Simulation summary

We ran r²SCAN+U and HSE06 on NiZnF4 (#65) and found that its optical permittivity ε_opt is 2.37, its vibrational part of the static dielectric constant is 3.55, its optical index n is 1.54, its refractive index anisotropy (Δn) is 0.039, its sub-bandgap reflectance is 0.045 and its electronic polarizability is 5.09 Å³ per formula unit.
We ran r2SCAN meta-GGA on La8As3SeS4 (#166) and found that its transition temperature Tc calculated with μ* set to 0.10 is 0.00 K and its transition temperature Tc calculated with μ* set to 0.16 is 0.00 K.
We ran HSE06 hybrid DFT on La2ScInO6 (P21/c) and found that its optical permittivity ε_opt is 4.23, its optical index n is 2.06, its refractive index anisotropy (Δn) is 0.037, its sub-bandgap reflectance is 0.120 and its electronic polarizability is 17.0 Å³ per formula unit.
When Bi6TiO16P2 (#5) is calculated with r2SCAN meta-GGA, the highest LO frequency of the IR-active modes is 1152 cm-1.
When V2ScO6 (#8) is calculated with r²SCAN+U, the gravimetric heat capacity at constant volume (298 K) is 0.672 kJ/(kg K).
We ran r²SCAN + spin-orbit coupling on Hf4Ba5S13 (#139) (remark: The undoped crystal's own electrons and holes change the coefficient by 10 μV/K or more up to 10¹⁹ per cm³ at 900 K, and the second set's often at heavier doping and lower temperature too. Those values hang on the gap, and on giving electrons and holes the same relaxation time. r2SCAN usually makes a gap too narrow. HSE06 gives these bands a gap of 1.37 eV) and found that its undoped thermopower at 600 K with ∇T along a is -568 uV/K and its undoped thermopower at 900 K with ∇T along a is -377 uV/K.
When ScLaSb (#139) is calculated with r²SCAN+rVV10, the mean phonon frequency ⟨ω⟩ for La atoms is 98 cm-1, the mean phonon frequency ⟨ω⟩ for Sc atoms is 167 cm-1 and the mean phonon frequency ⟨ω⟩ for Sb atoms is 113 cm-1.
We ran r2SCAN meta-GGA on HoLiS2 (#166) and found that its gravimetric heat capacity at constant volume (298 K) is 0.391 kJ/(kg K).
We ran r²SCAN and r²SCAN+rVV10 on Cd4MgS5 (#82) and found that its highest LO frequency of the IR-active modes is 369 cm-1.
When electrons in Ga2SiS (I-42d) is calculated with r²SCAN + spin-orbit coupling, the Seebeck coefficient S at T = 300 K and doping concentration 1e+18 cm⁻³ is -515 uV/K, the Seebeck coefficient S at T = 300 K and doping concentration 1e+19 cm⁻³ is -324 uV/K, the Seebeck coefficient S at T = 300 K and doping concentration 1e+20 cm⁻³ is -161 uV/K and the Seebeck coefficient S at T = 300 K and doping concentration 1e+21 cm⁻³ is -53 uV/K.
When Ba2B2O5 (#2) (T = 300 K) is calculated with r2SCAN meta-GGA, the frequency at 50% cumulative lattice thermal conductivity for 100 nm grains is 42 cm-1 and the frequency at 90% cumulative lattice thermal conductivity for 100 nm grains is 149 cm-1.
When holes in InSrAs (#62) is calculated with r²SCAN + spin-orbit coupling (remark: The undoped crystal's own electrons and holes change the coefficient by 10 μV/K or more up to 10²⁰ per cm³ at 300 K, up to 10²⁰ at 600 K and up to 10²⁰ at 900 K, and the second set's often at heavier doping and lower temperature too. Those values, of which some even have their sign reversed, hang on the overlap, and on giving electrons and holes the same relaxation time. r2SCAN can close a real gap. HSE06 gives these bands no gap), the peak relaxation-time-normalized power factor at 300 K is 3.8 ×10¹⁰ W/(m K² s), the peak relaxation-time-normalized power factor at 600 K is 8.1 ×10¹⁰ W/(m K² s) and the peak relaxation-time-normalized power factor at 900 K is 10 ×10¹⁰ W/(m K² s).
When BeNa6S4 (#186) (T = 300 K) is calculated with r2SCAN meta-GGA, the phonon thermal conductivity (κph) is 2.0 W m-1 K-1, the isotopically pure lattice thermal conductivity is 2.0 W m-1 K-1, the lattice thermal conductivity at a grain size of 100 nm is 1.6 W m-1 K-1, the lattice thermal diffusivity is 1.1 mm²/s, the isochoric heat capacity Cv is 1.88 MJ/(m³ K) and the heat-capacity-weighted anharmonic linewidth (% of frequency) is 2.6.
We ran r2SCAN meta-GGA on NbO2 (#2) and found that its rms displacement u_rms of Nb along [100] at T = 298 K is 0.068 Å, its rms vibrational amplitude of Nb in the b direction at 298 K is 0.060 Å, its 298 K rms displacement ⟨u_c²⟩^(1/2) of niobium atoms is 0.063 Å, its rms displacement u_rms of O along [100] at T = 298 K is 0.078 Å, its rms vibrational amplitude of O in the b direction at 298 K is 0.079 Å and its 298 K rms displacement ⟨u_c²⟩^(1/2) of oxygen atoms is 0.077 Å.
We ran HSE06 + spin-orbit coupling on holes in scheelite-type ReKO4 (remark: The holes are so heavy that they may hop rather than move in bands, which the calculation assumes) and found that its Seebeck coefficient S at T = 900 K and doping concentration 1e+18 cm⁻³ is 904 uV/K, its Seebeck coefficient S at T = 900 K and doping concentration 1e+19 cm⁻³ is 706 uV/K, its Seebeck coefficient S at T = 900 K and doping concentration 1e+20 cm⁻³ is 508 uV/K and its Seebeck coefficient S at T = 900 K and doping concentration 1e+21 cm⁻³ is 310 uV/K.
We ran r2SCAN meta-GGA on Os2FrO6 (#227) and found that its vibrational Helmholtz free energy at 50 K is 60 meV atom⁻¹, its vibrational Helmholtz free energy at 100 K is 58 meV atom⁻¹, its vibrational Helmholtz free energy at 200 K is 45 meV atom⁻¹, its vibrational Helmholtz free energy at 298 K is 24 meV atom⁻¹, its vibrational Helmholtz free energy at 600 K is -76 meV atom⁻¹ and its vibrational Helmholtz free energy at 1000 K is -265 meV atom⁻¹.
When conduction electrons in VBiBa2O6 (#36) is calculated with HSE06 + spin-orbit coupling, the Seebeck coefficient S at T = 300 K and doping concentration 1e+18 cm⁻³ is -594 uV/K, the Seebeck coefficient S at T = 300 K and doping concentration 1e+19 cm⁻³ is -396 uV/K, the Seebeck coefficient S at T = 300 K and doping concentration 1e+20 cm⁻³ is -202 uV/K and the Seebeck coefficient S at T = 300 K and doping concentration 1e+21 cm⁻³ is -30 uV/K.
When AlGaMgTe4 (#82) (T = 600 K) is calculated with r²SCAN+rVV10, the lattice thermal conductivity along the a axis within a single 100 nm grain is 1.4 W m-1 K-1, the grain-interior phonon thermal conductivity parallel to b at 100 nm grain size is 1.4 W m-1 K-1 and the c-axis lattice thermal conductivity of a single 100 nm grain is 1.9 W m-1 K-1.
When AlN is calculated with r2SCAN meta-GGA, the gravimetric heat capacity at constant volume (298 K) is 0.724 kJ/(kg K).
When V6SrO11 (#9) is calculated with r²SCAN+U, the root-mean-square displacement of Sr along one axis at 298 K is 0.093 Å, the root-mean-square displacement of V along one axis at 298 K is 0.062 Å and the root-mean-square displacement of O along one axis at 298 K is 0.075 Å.
We ran r2SCAN meta-GGA on AuBaGe3 (#107) and found that its square root of the mean-square Fermi velocity is 0.94 ×10⁶ m/s, its logarithmic moment ωln of the Eliashberg function is 13 meV, its coupling-weighted RMS phonon energy is 15 meV, its λ⟨ω²⟩ is 96 meV², its energy below which phonons contribute 50% of the EPC constant λ is 14 meV and its phonon cutoff energy is 26 meV.
We ran r²SCAN+U on Fe4CoMgO8 (#160) (T = 300 K) and found that its lattice thermal conductivity (κl) along [100] is 19 W m-1 K-1, its lattice thermal conductivity along the b axis is 19 W m-1 K-1 and its lattice thermal conductivity κl in the c direction is 18 W m-1 K-1.
We ran r²SCAN + spin-orbit coupling on PdCa2BaO5 (#71) (remark: The undoped crystal's own electrons and holes change the coefficient by 10 μV/K or more up to 10²⁰ per cm³ at 300 K, up to 10²¹ at 600 K and up to 10²¹ at 900 K, and the second set's often at heavier doping and lower temperature too. Those values, of which some even have their sign reversed, hang on the overlap, and on giving electrons and holes the same relaxation time. r2SCAN can close a real gap. HSE06 gives these bands a gap of 1.29 eV) and found that its undoped conductivity σ along lattice vector c divided by scattering time τ at 300 K is 0.67 ×10¹⁸ per Ω m s, its undoped conductivity σ along lattice vector c divided by scattering time τ at 600 K is 0.92 ×10¹⁸ per Ω m s and its undoped conductivity σ along lattice vector c divided by scattering time τ at 900 K is 1.1 ×10¹⁸ per Ω m s.
We ran r2SCAN meta-GGA on Sr3Li4Si2N6 (#12) (T = 300 K) and found that its 100 × F_cubic/F_harmonic at classical thermal displacements is 16, its percent 4-phonon contribution to τ⁻¹ of heat-carrying phonons is 10 and its percentage contribution of tunneling to thermal conductivity is 13.
We ran r2SCAN meta-GGA on CoLaGe3 (#107) and found that its phonon cutoff energy is 35 meV.
We ran r2SCAN meta-GGA on CsC2AsH6Se2 (#15) (remark: without LO-TO splitting) and found that its highest phonon wavenumber at q = 0 (without LO–TO splitting) is 3132 cm-1.
When electrons in β-Si3N4 (P63/m) is calculated with PBEsol on HSE06 bands, the total DOS mass md* at T = 300 K is 0.73 mₑ, the effective DOS N_eff (T = 300 K) is 1.6 ×10¹⁹ per cm³, the modeled Seebeck coefficient at a carrier concentration of 1 × 10¹⁸ cm⁻³ and 300 K is -400 uV/K, the calculated maximum power factor S²σ at T = 300 K is 13 μW/(cm K²), the optical permittivity ε_opt is 3.80 and the total dielectric constant (electronic + ionic) is 7.7.
When Li2C2O4 (P21/c) is calculated with r2SCAN meta-GGA, the vibrational Helmholtz free energy at 50 K is 109 meV atom⁻¹, the vibrational Helmholtz free energy at 100 K is 108 meV atom⁻¹, the vibrational Helmholtz free energy at 200 K is 101 meV atom⁻¹, the vibrational Helmholtz free energy at 298 K is 88 meV atom⁻¹, the vibrational Helmholtz free energy at 600 K is 18 meV atom⁻¹ and the vibrational Helmholtz free energy at 1000 K is -122 meV atom⁻¹.
We ran r²SCAN+rVV10 on sphalerite-type CdSe and found that its root-mean-square displacement of Cd along one axis at 298 K is 0.149 Å and its root-mean-square displacement of Se along one axis at 298 K is 0.131 Å.
When In2Cu2Se3S (#5) is calculated with r²SCAN + spin-orbit coupling (remark: The undoped crystal's own electrons and holes change the coefficient by 10 μV/K or more up to 10¹⁸ per cm³ at 300 K, up to 10¹⁹ at 600 K and up to 10²⁰ at 900 K, and the second set's often at heavier doping and lower temperature too. Those values, of which some even have their sign reversed, hang on the gap, and on giving electrons and holes the same relaxation time. r2SCAN usually makes a gap too narrow. HSE06 gives these bands a gap of 0.85 eV), the undoped conductivity-to-relaxation-time ratio in the third most conductive principal direction at 300 K is 0.10 ×10¹⁸ per Ω m s, the undoped conductivity-to-relaxation-time ratio in the third most conductive principal direction at 600 K is 0.79 ×10¹⁸ per Ω m s and the undoped conductivity-to-relaxation-time ratio in the third most conductive principal direction at 900 K is 2.0 ×10¹⁸ per Ω m s.
We ran r²SCAN and r²SCAN+rVV10 on Ag2In2TeS3 (C2) and found that its optical permittivity ε_opt is 7.42, its vibrational part of the static dielectric constant is 3.09, its optical index n is 2.72, its refractive index anisotropy (Δn) is 0.062, its sub-bandgap reflectance is 0.214 and its electronic polarizability is 34.1 Å³ per formula unit.
When holes in BiO2 (#15) is calculated with r²SCAN + spin-orbit coupling, the Seebeck coefficient S at T = 300 K and doping concentration 1e+18 cm⁻³ is 747 uV/K, the Seebeck coefficient S at T = 300 K and doping concentration 1e+19 cm⁻³ is 549 uV/K, the Seebeck coefficient S at T = 300 K and doping concentration 1e+20 cm⁻³ is 352 uV/K and the Seebeck coefficient S at T = 300 K and doping concentration 1e+21 cm⁻³ is 162 uV/K.